Calculated properties

At the LAK on r2SCAN geometries level, a Ga atom (neighbours O at 1.79, 1.85 and 1.90 Å; nearest metal Ga at 3.00 Å; 1.89 Å from the defect) with the most spin in its sphere at an O vacancy (charge +1; the missing O was bonded to 1 In, 1 Ga and 2 Zn; nearest metals Ga at 1.9 Å, Zn at 2.2 Å, Zn at 2.3 Å, In at 2.4 Å and Zn at 3.3 Å) in amorphous InGaZnO4 (remark: not checked against measurements; a learned potential made the glass; it may ionize in a larger cell; the isotropic part lacks core polarization; this form is never the stable one in HSE06) shows an isotropic ⁶⁹Ga hyperfine interaction A_iso of 1698 MHz, a smallest-magnitude ⁶⁹Ga A-tensor principal value of 1627 MHz, an intermediate-magnitude ⁶⁹Ga A-tensor principal component of 1629 MHz and a principal ⁶⁹Ga HFCC (largest in magnitude) of 1837 MHz. According to HSE06 on r2SCAN geometries, a Ga atom (neighbours O at 1.84, 1.88, 1.90 and 1.92 Å; nearest metal Ga at 3.02 Å; 6.54 Å from the defect) at an O vacancy (charge +1; the missing O was bonded to 3 Ga; nearest metals Ga at 1.5 Å, Ga at 2.2 Å, Ga at 2.6 Å, Zn at 3.3 Å and Ga at 3.3 Å) in amorphous Ga-Zn-O with Ga:Zn = 2:1 (remark: not checked against measurements; a learned potential made the glass; this method's Ga and In couplings were 30 to 70% too small in two measured radicals; the isotropic part lacks core polarization; this form is never the stable one in HSE06) has an isotropic ⁶⁹Ga hyperfine interaction A_iso of 147 MHz, a smallest-magnitude ⁶⁹Ga A-tensor principal value of 142 MHz, an intermediate-magnitude ⁶⁹Ga A-tensor principal component of 142 MHz and a principal ⁶⁹Ga HFCC (largest in magnitude) of 157 MHz. According to LAK on r2SCAN geometries, a Ga atom (neighbours O at 1.82, 1.88 and 1.88 Å; nearest metal Ga at 3.15 Å; 1.83 Å from the defect) with the most spin in its sphere at an O vacancy (charge +1; the missing O was bonded to 3 Ga; nearest metals Ga at 1.8 Å, Ga at 1.9 Å, Ga at 2.2 Å, Ga at 3.4 Å and Ga at 3.5 Å) in Ga2O3 in the amorphous state (remark: not checked against measurements; a learned potential made the glass; the isotropic part lacks core polarization; this form is never the stable one in HSE06) has an isotropic ⁶⁹Ga hyperfine interaction A_iso of 2567 MHz, a smallest-magnitude ⁶⁹Ga A-tensor principal value of 2487 MHz, an intermediate-magnitude ⁶⁹Ga A-tensor principal component of 2488 MHz and a principal ⁶⁹Ga HFCC (largest in magnitude) of 2727 MHz. At the HSE06 on r2SCAN geometries level, a Ga atom (neighbours O at 1.81, 1.82 and 1.87 Å; nearest metal Ga at 2.80 Å; 1.83 Å from the defect) with the most spin in its sphere at an O vacancy holding one H (charge 0; as H on metal; the missing O was bonded to 2 Ga and 1 Zn; nearest metals Ga at 1.7 Å, Ga at 1.8 Å, Zn at 2.4 Å, Ga at 2.9 Å and Ga at 3.1 Å) in amorphous Ga-Zn-O with Ga:Zn = 5:1 (remark: not checked against measurements; a learned potential made the glass; this method's Ga and In couplings were 30 to 70% too small in two measured radicals; the isotropic part lacks core polarization; this form is never the stable one in HSE06) shows an isotropic ⁶⁹Ga hyperfine interaction A_iso of 1134 MHz, a smallest-magnitude ⁶⁹Ga A-tensor principal value of 1061 MHz, an intermediate-magnitude ⁶⁹Ga A-tensor principal component of 1062 MHz and a principal ⁶⁹Ga HFCC (largest in magnitude) of 1279 MHz. At the HSE06 on r2SCAN geometries level, a Ga atom (neighbours O at 1.85, 1.86 and 1.87 Å; nearest metal Zn at 2.56 Å; 2.63 Å from the defect) with the most spin in its sphere at an O vacancy holding one H (charge 0; as H on metal; the missing O was bonded to 1 Ga and 2 Zn; nearest metals Zn at 1.4 Å, Zn at 2.0 Å, Ga at 2.6 Å, Ga at 3.2 Å and Zn at 3.5 Å) in amorphous Ga-Zn-O with Ga:Zn = 1:2 (remark: not checked against measurements; a learned potential made the glass; this method's Ga and In couplings were 30 to 70% too small in two measured radicals; the isotropic part lacks core polarization; this form is never the stable one in HSE06) shows an isotropic ⁶⁹Ga hyperfine interaction A_iso of 1467 MHz, a smallest-magnitude ⁶⁹Ga A-tensor principal value of 1394 MHz, an intermediate-magnitude ⁶⁹Ga A-tensor principal component of 1401 MHz and a principal ⁶⁹Ga HFCC (largest in magnitude) of 1607 MHz. According to HSE06 on r2SCAN geometries, a Ga atom (neighbours O at 1.83, 1.91 and 1.91 Å; nearest metal Ga at 3.04 Å; 1.8 Å from the defect) with the most spin in its sphere at an O vacancy (charge +1; the missing O was bonded to 3 Ga; nearest metals Ga at 1.8 Å, Ga at 1.8 Å, Ga at 2.1 Å, Ga at 3.6 Å and Ga at 3.7 Å) in amorphous In-Ga oxide (In:Ga = 1:5) (remark: not checked against measurements; a learned potential made the glass; this method's Ga and In couplings were 30 to 70% too small in two measured radicals; the isotropic part lacks core polarization; this form is never the stable one in HSE06) has an isotropic ⁶⁹Ga hyperfine interaction A_iso of 2559 MHz, a smallest-magnitude ⁶⁹Ga A-tensor principal value of 2489 MHz, an intermediate-magnitude ⁶⁹Ga A-tensor principal component of 2492 MHz and a principal ⁶⁹Ga HFCC (largest in magnitude) of 2695 MHz. At the DFT-r2SCAN level, a Ga atom (neighbours O at 1.84, 1.90 and 1.91 Å; nearest metal Zn at 2.74 Å; 1.82 Å from the defect) with the most spin in its sphere at an O vacancy (charge +1; the missing O was bonded to 2 Ga and 1 Zn; nearest metals Zn at 1.5 Å, Ga at 1.8 Å, Ga at 3.0 Å, Ga at 3.1 Å and Ga at 3.3 Å) in amorphous Ga-Zn-O with Ga:Zn = 1:1 (remark: not checked against measurements; a learned potential made the glass; this method's Ga and In couplings were 30 to 70% too small in two measured radicals; the isotropic part lacks core polarization; this form is never the stable one in HSE06) shows an isotropic ⁶⁹Ga hyperfine interaction A_iso of 2183 MHz, a smallest-magnitude ⁶⁹Ga A-tensor principal value of 2120 MHz, an intermediate-magnitude ⁶⁹Ga A-tensor principal component of 2121 MHz and a principal ⁶⁹Ga HFCC (largest in magnitude) of 2306 MHz. According to HSE06 on r2SCAN geometries, the metal with the most spin at an O vacancy (charge +1) in amorphous In-Ga-O with In:Ga = 1:2 (remark: not checked against measurements; a learned potential made the glass; this method's Ga and In couplings were 30 to 70% too small in two measured radicals; the isotropic part lacks core polarization; such forms are almost never the stable ones; some sites may ionize in a larger cell) has an isotropic ⁶⁹Ga hyperfine coupling (highest of 19 sites where that is Ga) of 4036 MHz and a scatter (1σ) of the isotropic ⁶⁹Ga hyperfine coupling (over 19 sites where that is Ga) of 841 MHz.